{"formula": "Nb4AlN5", "sg": "R-3m", "xc": "MACE-MPA-0 (machine-learned potential)", "min. optical phonon freq. at Γ (imag. as negative) [1/cm]": 58.18}
{"formula": "CrMoC2", "sg": "P4/mmm, tetragonal", "case": "using the CrTaC2 cell parameters", "xc": "DFT-PBEsol", "second-order elastic constant C12 [GPa]": 173.4, "second-order elastic constant C13 [GPa]": 102.5, "second-order elastic constant C33 [GPa]": 547.0, "second-order elastic constant C44 [GPa]": 105.6, "maximum atom-resolved spin moment [μB]": 1.957}
{"formula": "PtGe2", "sg": "I4/mmm", "xc": "vdW-DF-cx", "remark": "doubtful: it includes the strain energy of another functional's geometry", "ΔE (vs. Pnnm phase) [meV per atom]": 351.1}
{"formula": "SrHfZn2", "sg": "P4/mmm, tetragonal", "case": "-1% axial strain in the [001] direction", "xc": "DFT-PBE", "average strain perpendicular to the loading direction [%]": 0.376}
{"formula": "Mg4SSeTe2", "sg": "P3m1, trigonal", "xc": "mBJ", "average electron effective mass [m0]": 0.31}
{"formula": "BaSr2O3", "sg": "P-3m1, trigonal", "case": "-2% axial strain in the [0001] direction", "xc": "GW (G0W0@PBE)", "calculated band-gap energy [eV]": 4.19}
{"formula": "PbZnO2", "sg": "P4mm, tetragonal", "case": "+1.2% axial strain in the [110] direction", "xc": "rev-vdW-DF2", "lattice parameter along the a axis [Å]": 4.030, "lattice constant c [Å]": 4.033, "ρ_calc [g/cm³]": 7.721, "average nearest-neighbor distance [Å]": 2.126, "minimum first-shell coordination distance d_min of O [Å]": 2.041, "largest O–ligand distance in the first coordination shell [Å]": 2.041}
{"formula": "InGa3SeS3", "sg": "P3m1, trigonal", "xc": "DFT (LDA)", "E_f [eV atom⁻¹]": -0.64}
{"formula": "NaAlSi2O6 jadeite", "case": "ε_biax = -1.5% in the (001) plane", "xc": "HSE06@PBE", "calculated direct band gap [eV]": 7.661}
{"formula": "AlB3P4", "sg": "P-43m", "xc": "DFT (LDA)", "remark": "doubtful", "orientationally averaged electronic relative permittivity ε_r,∞": 9.978}
{"formula": "Ba2LaAg5S6", "sg": "C2/m, monoclinic", "case": "ε_biax = +2.4% in the (001) plane", "xc": "HSE06@PBE", "calculated direct band gap [eV]": 2.635}
{"formula": "α-germanium(II) telluride", "case": "+1.6% biaxial strain in (11-20), no Poisson relaxation", "xc": "HSE06@PBE", "calculated direct band gap [eV]": 0.911}